## non-crystalline Ga-Zn oxide of metal composition Ga:Zn = 2:1, O atom (of a hydroxyl; neighbours Ga at 1.85 Å (which has 4 O), Ga at 2.09 Å (5 O); H at 0.987 Å; 0.99 Å from the defect) at interstitial H (charge +1; as a hydroxyl; nearest metals Ga at 2.3 Å, Ga at 2.4 Å, Ga at 2.6 Å, Zn at 2.6 Å and Zn at 3.0 Å)
HSE06 ΔSCF on r2SCAN geometries results
remark: a learned potential made the glass; without the cell's charged background, about 0.2 eV higher per unit of positive charge
O 1s BE shift vs. mean O BE of the defect-free film: 0.92 eV

## hydroxylated wurtzite ZnO(0001), with 5.6 bridging OH per nm², O atom (in HO2; bonded to H and O, and to Zn of the surface; accepting an H bond from O, donating an H bond to O) of reacted H2O2 (split into HO2 (on Zn) and H (on O)), coverage 0.92 per nm²
r2SCAN ΔSCF on r2SCAN+rVV10 geometries results
remark: not checked against measurements; the slab has an unscreened polarization field; other products may be lower
O 1s core-electron binding energy shift (ΔCEBE) from the O with bonded neighbours H and O in H2O2 vapour: -5.28 eV
O 1s CLS, initial-state component, relative to O bonded to H and O in H2O2(g): -2.35 eV
final-state (screening) part of the O 1s shift relative to O bonded to H and O in gaseous H2O2: -2.93 eV

## a-InGaZnO (In:Ga:Zn = 2:1:2), O atom (neighbours Zn at 2.05 Å (which has 4 O), In at 2.10 Å (4 O), In at 2.15 Å (6 O), In at 2.17 Å (4 O); 2.68 Å from the defect) at an O vacancy with one H 2.2 Å away (charge -1; as H on metal; the missing O was bonded to 3 In and 1 Ga; the metals nearest to the vacant site are Ga at 1.6 Å, In at 2.2 Å, In at 2.5 Å, In at 2.5 Å and Ga at 3.4 Å)
HSE06 ΔSCF on r2SCAN geometries results
remark: not checked against measurements; a learned potential made the glass; it may ionize in a larger cell; metals trap two of the electrons, and in HSE06 such forms are almost never as stable as charge +1; without the cell's charged background, about 0.2 eV higher per unit of positive charge
O 1s BE shift vs. mean O BE of the defect-free film: 0.78 eV

## rhombohedral perovskite lanthanum aluminate, Mg replacing Al next to an Al vacancy defect, charge -2, atom: O with 1 O at 1.49 Å and 3 La at 2.32 to 3.21 Å, 1.6 Å from the defect
HSE06 ΔSCF on r2SCAN geometries results
remark: such values missed their lab check
ΔE_B(O 1s) relative to the perfect crystal: 1.66 eV

## amorphous In-Ga-Zn oxide (In:Ga:Zn = 1:1:2), O atom (neighbours Ga at 1.94 Å (which has 4 O), In at 2.10 Å (5 O), In at 2.16 Å (6 O); 1.68 Å from the defect) at an O vacancy (charge +2; the missing O was bonded to 4 In; nearest metals In at 2.3 Å, In at 2.4 Å, In at 2.4 Å, Zn at 2.8 Å and In at 3.3 Å)
r2SCAN ΔSCF results
remark: not checked against measurements; a learned potential made the glass; includes a lasting rearrangement of the glass; without the cell's charged background, about 0.2 eV higher per unit of positive charge
O 1s BE shift vs. mean O BE of the defect-free film: -0.04 eV

## α-SnO in P4/nmm, F on O's site next to a vacancy of O, charge +1, atom: O with 4 Sn at 2.15 to 2.26 Å, 2.7 Å from the defect
r2SCAN ΔSCF results
remark: such values missed their lab check
ΔE_B(O 1s) relative to the perfect crystal: 0.29 eV
initial-state contribution to the O 1s core-level shift relative to the perfect crystal: 0.41 eV
final-state contribution to the O 1s core-level shift relative to the perfect crystal: -0.12 eV

## non-crystalline In-Ga oxide of metal composition In:Ga = 3:1, O atom (neighbours Ga at 1.91 Å (which has 4 O), Ga at 2.03 Å (5 O), In at 2.31 Å (6 O), In at 2.34 Å (5 O); 2.53 Å from the defect) at an O vacancy holding one H (charge +1; as H on metal; the missing O was bonded to 3 In and 1 Ga; nearest metals In at 2.0 Å, In at 2.1 Å, Ga at 2.1 Å, In at 2.7 Å and Ga at 3.7 Å)
LAK ΔSCF on r2SCAN geometries results
remark: not checked against measurements; a learned potential made the glass; without the cell's charged background, about 0.2 eV higher per unit of positive charge
O 1s BE shift vs. mean O BE of the defect-free film: 0.54 eV

## monoclinic gallium oxide, Li replacing Ga next to Li replacing Ga, charge 0, on the Ga site with 4 O at 1.84 to 1.87 Å, atom: O with 1 O at 1.50 Å, 2 Ga at 1.96 to 2.14 Å and 1 Li at 2.05 Å, 2.1 Å from the defect
HSE06 ΔSCF on r2SCAN geometries results
remark: such values missed their lab check
O 1s binding energy shift with respect to the corresponding site in the pristine bulk: 2.49 eV
O 1s BE shift referenced to the mean over O sites in the pristine host: 2.62 eV

## non-crystalline In-Ga oxide of metal composition In:Ga = 1:1, O atom (neighbours In at 2.02 Å (which has 5 O), In at 2.08 Å (6 O), In at 2.09 Å (5 O)), pristine, quenched model 6
r2SCAN ΔSCF results
remark: not checked against measurements; a learned potential made the glass
O 1s BE shift vs. mean O BE of the defect-free film: 0.03 eV

## m-HfO2(001)/a-SiO2 heterostructure, O atom (bonded to 4 Hf at 2.08 to 2.22 Å; 2.6 Å from the defect's centre; 2.4 Å into the monoclinic HfO2 from the interface) at an O vacancy (charge -2; 3.4 Å into the monoclinic HfO2 from the interface) in a stack
HSE06 ΔSCF results
remark: atoms' shifts narrowly missed their lab check; one small model of the interface
O 1s binding energy shift with respect to the same atom without the defect: -0.57 eV

## Si(100)(2×1) with 0.5 ML OH and 0.5 ML H paired on each dimer, with OH confined to one side of the row, O atom (in a molecule with no bond to the surface; bonded to H and C; donating an H bond to O) of intact adsorbed CF3COOH, 0.85 nm⁻² coverage
HSE06 ΔSCF on r2SCAN+rVV10 geometries results
remark: not checked against measurements; the surface is metastable, as it has a lower form; at best metastable, as a reacted form is lower; less sure, as electrons probably drifted into a level that the hole pulls down
ΔBE(O 1s) vs. O bonded to H and C in CF3COOH(g): -2.72 eV

## clean monoclinic HfO2(001) slab, O atom (bonded to C, and to 2 Hf of the surface) of intact adsorbed hexafluoroacetylacetone (enol), 0.95 nm⁻² coverage
r2SCAN ΔSCF on r2SCAN+rVV10 geometries results
remark: not checked against measurements; the surface is metastable, as it has a lower form; at best metastable, as a reacted form is lower; a bond of the surface opens
core-level O 1s binding-energy shift relative to O bonded to C in gaseous Hhfac: -0.94 eV
initial-state part of the O 1s shift (relative to O bonded to C in gaseous Hhfac): 0.29 eV
ΔBE_fs(O 1s) relative to O bonded to C in gas-phase Hhfac: -1.23 eV